r2SCAN+rVV10 gives the SiH₂Cl₂/monoclinic ZrO₂(1̄11) adsorption system, bare surface (molecular adsorbate, areal density 0.75 nm⁻²) (remark: at best metastable, as a reacted form is lower in r2SCAN+rVV10) a deformation energy of the surface of 1.28 eV, a deformation energy of the adsorbate of 2.89 eV, an interaction energy of the deformed adsorbate and surface of -5.70 eV, a nonlocal dispersion term of the adsorption energy of -0.40 eV, a zero-point energy change on adsorption of 0.04 eV and a highest harmonic wavenumber of the adsorbate of 2240 cm-1.

transition-state theory with Eckart tunneling on ωB97M-V//ωB97X-D3(BJ) (ωB97X-V for some structures) gives the gas-phase reaction MoOCl4 + Si(OH)(CH3)(OSiH3)2 → Mo(OSi(CH3)(OSiH3)2)(OH)Cl4 (second reactant: a molecular model of a silanol beside a methyl; surface modeled: a low-k organosilicate) (remark: not checked against measurements) a log10 of the rate constant in cm³ molecule⁻¹ s⁻¹ (100 °C, high-pressure limit) of -30.1, a log10 of the rate constant in cm³ molecule⁻¹ s⁻¹ (200 °C, high-pressure limit) of -27.4, a log10 of the rate constant in cm³ molecule⁻¹ s⁻¹ (300 °C, high-pressure limit) of -25.5 and a log10 of the rate constant in cm³ molecule⁻¹ s⁻¹ (400 °C, high-pressure limit) of -24.2.

ωB97M-V/SMD//B3LYP-D4 gives the aqueous Si(OH)₂F-OSi(OH)₃ + NH₃ reaction (Si–O cleavage, SiO₂ cluster model) (associative pathway, 3 additional explicit waters, etchant concentration 1 mol/L) (remark: this method missed its lab check) a gas-phase electronic part of the Gibbs energy barrier at 25 °C of -6.5 kJ/mol, a continuum solvation part of the Gibbs energy barrier at 25 °C of 4.0 kJ/mol, a zero-point part of the Gibbs energy barrier at 25 °C of 15.6 kJ/mol, a thermal enthalpy part of the Gibbs energy barrier at 25 °C of -13.1 kJ/mol and an entropic (-TΔS) part of the Gibbs energy barrier at 25 °C of 84.5 kJ/mol.

rev-vdW-DF2 gives the reaction CuI* + Zn* → ZnI* + Cu* on Cu(111) (remark: this method missed its lab check; no saddle, and the path may rise further; the top lies below the separated reactants or products) an energy of the proposed path's top above the separately adsorbed reactants of 0.13 eV.

ωB97M-V//ωB97X-D3(BJ) gives the gas-phase dissociation Rh(hfac)(CO)⁻ → Rh(hfac)⁻ + CO (hfac: hexafluoroacetylacetonato) (remark: not checked against measurements; spin-contaminated) a dissociation energy at 0 K of 2.60 eV.

r2SCAN meta-GGA predicts that a Zn atom (bonded to 4 O; 3.83 Å from the defect) at interstitial H (charge -1; as H on metal; nearest metals Ga at 1.6 Å, Zn at 2.4 Å, Ga at 3.3 Å, Zn at 3.4 Å and Zn at 3.5 Å) in low-density amorphous structure of InGaZnO₄ at 4.75 grams per cubic centimetre (remark: such values missed their lab check; a learned potential made the glass; usually not the lowest form at this charge) has a quadrupole coupling C_Q of ⁶⁷Zn of 24.1 MHz and a field-gradient asymmetry η of 0.68.

ωB97M-V//ωB97X-D3(BJ) gives the gas-phase dissociation InMe2(StBu)⁺ → InMe2⁺ + StBu (remark: not checked against measurements) a dissociation energy at 0 K of 1.20 eV.

ωB97M-V//r2SCAN+rVV10 predicts that the reaction Ga* + F* + Sn(acac)2(g) → Ga(acac)* + SnF(acac)(g) at a top Ga atom (originally bonded to 6 F) on sixfold-coordinated site on GaF₃(011̄2) (periodic surface cell, 2.01 nm² in area) (remark: not checked against measurements) has a reaction energy of the ligand's uptake of -1.47 eV.

transition-state theory on rev-vdW-DF2//r2SCAN+rVV10 gives HfCl4 adsorbed on a full inhibitor layer of HCOOH (bound by HCOOH + OH* → CHO2* + H2O; 6.7 per nm²), less one molecule per cell, on amorphous HfO2 with 6.7 OH per nm² (1.19 nm² cell) (remark: not checked against measurements; one patch of a glass that a learned potential made; with estimated vibrations) a Arrhenius activation energy of molecular desorption (250 °C) of 1.07 eV, a log10 of the rate constant of molecular desorption in s⁻¹ (150 °C) of 5.5, a log10 of the rate constant of molecular desorption in s⁻¹ (250 °C) of 7.9 and a log10 of the rate constant of molecular desorption in s⁻¹ (350 °C) of 9.6.

ωB97M-V/SMD//B3LYP-D4 gives the aqueous wet-etch step in which water, with help from H₃PO₄, breaks the Si-O bond of the low-k OSG model Si(CH₃)₂(OH)-OSi(OH)₃ (associative pathway, 3 additional explicit waters, etchant concentration 1 mol/L) (remark: this method missed its lab check; the change with temperature is unreliable) a Gibbs energy barrier at 80 °C (largest rise from the reactants or any minimum reached first) of 112.7 kJ/mol, a log10 of the Eyring rate per bond in s⁻¹ (80 °C, 1 mol/L of etchant) of -3.8, a Gibbs energy barrier at 160 °C (largest rise from the reactants or any minimum reached first) of 130.8 kJ/mol and a log10 of the Eyring rate per bond in s⁻¹ (160 °C, 1 mol/L of etchant) of -2.8.

ωB97M-V//r2SCAN+rVV10 predicts that the reaction HfCp(OMe)3 → Hf(C5H5)(OMe)2* + OMe* (opening one of the surface's Si-Si bonds; HfCp(OMe)3 = (cyclopentadienyl)trimethoxohafnium) on Si(100)-(2×1), with one H on each dimer atom (1.18 nm² cell) (remark: not checked against measurements) has a reaction energy (from the separated reactants to the adsorbed products) of 0.87 eV.

r2SCAN+rVV10 gives the reaction Si-O + H2O → Si-OH + H-O of one molecule with one Si-O bond in a-Si₂N₂O (scission of a representative 1.64 Å bond, with 1 O and 3 N around the attacked silicon and 2 Si subtending 128° at the leaving oxygen) (remark: this method missed its lab check on reaction energies; a learned potential made the glass; other bonds change too; the attacked bond doesn't fully break) a free energy of reaction (each gas at 1 bar, 25 °C) of 1.92 eV, a free energy of reaction (each gas at 1 bar, 400 °C) of 2.59 eV and a free energy of reaction (each gas at 1 bar, 900 °C) of 3.46 eV.